Calculated properties

Q: What does PBEsol on HSE06 geometries give for C at the O position paired with F at the O position in ordered Hf0.5Zr0.5O2 (Pc, no. 7) (polar orthorhombic phase, Hf and Zr in alternate (001) planes, charge -2, spin 1/2, on the O site with 1 Hf and 2 Zr at a mean 2.11 Å and the O site with 2 Hf and 2 Zr at a mean 2.19 Å, about C1 symmetry, nucleus: Zr with 6 O at 2.11 to 2.43 Å and 1 F at 2.14 Å, with the most spin)?
A: The net spin on the atom (in its Voronoi cell) is 0.320 electrons.

Q: What does RPBE on r2SCAN geometries give for substitutional Ir solute on the Hf site at the (0001) deformation fault (I2) in hexagonal hafnium (P63/mmc, no. 194) (remark: not checked against measurements; a lower structure may be missing)?
A: The segregation energy (on the site nearest the fault plane, negative if bound) is -0.098 eV and the segregation energy (on the lowest site near the fault, negative if bound) is -0.169 eV.

Q: What does LAK on r2SCAN geometries give for an O atom (bonded to 2 Ga and 1 Zn; 3.02 Å from the defect) at an O vacancy holding one H (charge -1; as H on metal; the missing O was bonded to 1 In, 1 Ga and 1 Zn; nearest metals Ga at 1.8 Å, Zn at 2.1 Å, In at 2.6 Å, Zn at 3.0 Å and Ga at 3.2 Å) in amorphous In-Ga-Zn oxide (In:Ga:Zn = 1:2:1) (remark: such values missed their lab check; a learned potential made the glass; it may ionize in a larger cell; metals trap two of the electrons, and in HSE06 such forms are almost never as stable as charge +1)?
A: The quadrupole coupling C_Q of ¹⁷O is -4.47 MHz.

Q: What does LC-ωPBE-D3(BJ)/SMD//B3LYP-D4 with no outer waters give for the aqueous conversion of [Au(C3H2O4)(OH)(H2O)] (square planar, singlet, ligand bound by 2 carboxyl O) to [Au(C3H3O4)(OH)2] (square planar, singlet, ligand bound by 2 carboxyl O, protonated at carboxyl O) (balanced by liquid water; ligand, in any protonation state: malonate) (remark: not checked against measurements)?
A: The standard Gibbs energy change at 25 °C is 15.5 kJ/mol.

Task: estimate the PBEsol on HSE06 geometries result for Ta at the Hf position paired with Y at the Hf position in orthorhombic hafnia (Pca21, no. 29) (+1 charge state, S = 1/2, symmetry close to C1) (remark: the electron may be partly the host's own).
Answer: net spin on all the Hf atoms -0.03 electrons, net spin on all the O atoms 1.03 electrons, net spin on all the Ta atoms 0.00 electrons and net spin on all the Y atoms 0.00 electrons

Task: estimate the ωB97X-D3(BJ) result for the product complex of the gas-phase silylation Pt(acac)2 + SiHCl3 → Pt(SiCl3)(acac) + Hacac (singlet; Hacac: acetylacetone (enol), acac: acetylacetonate).
Answer: H-O distance (bond that the reaction forms) 0.99 Å and H-O Mayer bond order (bond that the reaction forms) 0.91

Q: What does DD-PBE0 on HSE06 geometries give for Li at the Mg position paired with Sc at the Mg position in magnesia (charge +1, spin 1/2, about Cs symmetry, nucleus: Mg with 6 O at 2.01 to 2.21 Å, 2.21 Å from the atom with the most spin) (remark: HSE06, which gave the structure, may spread the hole too far; the isotropic part lacks core polarization)?
A: The isotropic ²⁵Mg hyperfine coupling a is 6.44 MHz and the axial ²⁵Mg hyperfine coupling b (A∥ = a + 2b) is -0.78 MHz.

Task: estimate the RPBE//r2SCAN+rVV10 result for the reaction PH3(g) → PH2* + H* (dissociative adsorption; PH2 goes to the Ga atom and H to the Sb atom) at two bonded surface atoms (bare Ga and bare Sb) on clean GaSb(110) surface (in-plane supercell area 1.58 nm²) (remark: r2SCAN+rVV10 missed its lab check on barriers).
Answer: activation barrier (from the adsorbed state) 1.33 eV, transition-state energy (relative to the separated reactants) 1.15 eV and reverse barrier 0.63 eV